As measured, CsBr (Pm-3m) has a = 4.286 Å (CsCl type, 298 K). At the optB88-vdW level, CsCl-type caesium bromide (Pm-3m, #221) shows a lattice parameter along the a axis of 4.279 Å.